First-principles data

## Si(100)-(2×1), with one F on each dimer atom, Xe atom (no bond to the surface) of reacted XeF2 (split into Xe (with no bond to the surface) and 2 × F (on Si)), coverage 0.85 per nm²
r2SCAN ΔSCF on r2SCAN+rVV10 geometries results
remark: its lab check passed, but had no case like this; other products may be lower
core-level Xe 3d5/2 binding energy (from the vacuum level of the adsorbate-free surface, calibrated to one measured line): 675.58 eV

## bare Ru(0001) slab, Xe atom (bonded to Ru of the surface) of reacted XeF2 (split into Xe (on Ru) and 2 × F (on Ru)), coverage 0.99 per nm²
PBEsol ΔSCF on r2SCAN+rVV10 geometries results
remark: its lab check passed, but had no case like this; other products may be lower
core-level Xe 3d5/2 binding energy (from the Fermi level, calibrated to one measured line): 669.98 eV

## bare (001) surface of C54-TiSi$_{2}$, Xe atom (bonded to Ti of the surface) of reacted XeF2 (split into Xe (on Ti) and 2 × F (on Ti)), coverage 0.64 per nm²
r2SCAN ΔSCF on r2SCAN+rVV10 geometries results
remark: its lab check passed, but had no case like this; the thin slab distorts; the surface is metastable, as it has a lower form; other products may be lower
core-level Xe 3d5/2 binding energy (from the Fermi level, calibrated to one measured line): 671.09 eV

## bare Ge(100) p(2×2) surface with tilted dimers, Xe atom (no bond to the surface) of reacted XeF2 (split into Xe (with no bond to the surface) and 2 × F (on Ge)), coverage 0.78 per nm²
PBEsol ΔSCF on r2SCAN+rVV10 geometries results
remark: its lab check passed, but had no case like this; other products may be lower
core-level Xe 3d5/2 binding energy (from the vacuum level of the adsorbate-free surface, calibrated to one measured line): 675.07 eV

## bare Co(0001), Xe atom (no bond to the surface) of reacted XeF2 (split into Xe (with no bond to the surface) and 2 × F (on Co)), coverage 1.19 per nm²
r2SCAN ΔSCF on r2SCAN+rVV10 geometries results
remark: its lab check passed, but had no case like this; other products may be lower
core-level Xe 3d5/2 binding energy (from the Fermi level, calibrated to one measured line): 669.97 eV

## α-cristobalite SiO$_{2}$(101) surface with 2.4 OSi(CH3)3 and 2.4 OH groups per nm², Xe atom (no bond to the surface) of reacted XeF2 (split into Xe (with no bond to the surface), F (on Si) and CH3F (with CH3 from the slab, with no bond to the surface)), coverage 0.61 per nm²
PBEsol ΔSCF on r2SCAN+rVV10 geometries results
remark: its lab check passed, but had no case like this; one of several forms of this termination; other products may be lower
core-level Xe 3d5/2 binding energy (from the vacuum level of the adsorbate-free surface, calibrated to one measured line): 675.14 eV

## bare Rh(111) slab, Xe atom (bonded to Rh of the surface) of reacted XeF2 (split into Xe (on Rh) and 2 × F (on Rh)), coverage 1.01 per nm²
RPBE ΔSCF on r2SCAN+rVV10 geometries results
remark: its lab check passed, but had no case like this; other products may be lower
core-level Xe 3d5/2 binding energy (from the Fermi level, calibrated to one measured line): 669.88 eV

## amorphous Si3N4 with 4.3 NH2 and 4.3 NH per nm², Xe atom (no bond to the surface) of reacted XeF2 (split into Xe (with no bond to the surface) and 2 × F (on Si)), coverage 0.86 per nm²
HSE06 ΔSCF on r2SCAN+rVV10 geometries results
remark: its lab check passed, but had no case like this; one small patch, and a learned potential made the glass; the surface is metastable, as it has a lower form; other products may be lower
core-level Xe 3d5/2 binding energy (from the vacuum level of the adsorbate-free surface, calibrated to one measured line): 675.08 eV